Computed values

When the (10-10) facet of hexagonal AuBaMg (P-62m) (21.0 Å film) is calculated with DFT-HSE06 (remark: doubtful: it includes the strain energy of another functional's geometry), the surface formation energy is 0.56 J m-2.

We ran DFT-HSE06 on the (010) surface of Ta5Ru6Pt (Immm) (10.2 Å film) (remark: doubtful: it includes the strain energy of another functional's geometry) and found that its surface formation energy is 2.64 J m-2.

When the (10-10) facet of hexagonal GaZr2 (P63/mmc) (4.2 Å film) is calculated with r²SCAN-L (remark: doubtful: it includes the strain energy of another functional's geometry), the surface formation energy is 1.83 J m-2.

We ran rigid-ion Morse (force field) on the (001) facet of orthorhombic CaO3Zr (8.3 Å film) and found that its surface formation energy is 1.97 J m-2.

We ran MS-B86bl on the (111) facet of cubic CrV (Fd-3m) (16.6 Å film) (remark: doubtful: it includes the strain energy of another functional's geometry) and found that its surface formation energy is 3.31 J m-2.

We ran WC on the (010) facet of orthorhombic SeZn (Pmmn) (12.3 Å film) (remark: doubtful: it includes the strain energy of another functional's geometry) and found that its surface formation energy is 0.28 J m-2. In the lab, SeZn (F-43m) shows a surface energy of 0.6 J/m² ((110) face, fracture energy, fracture experiments).

When the (100) facet of orthorhombic ordered CdS0.4Te0.6 (Imm2) (8.8 Å film) is calculated with GAM (remark: doubtful: it includes the strain energy of another functional's geometry), the surface formation energy is 0.20 J m-2.

When the (001) surface of Ca2SiO4 (C2/c) (11.9 Å film) is calculated with DFT-r2SCAN, the surface formation energy is 0.80 J m-2.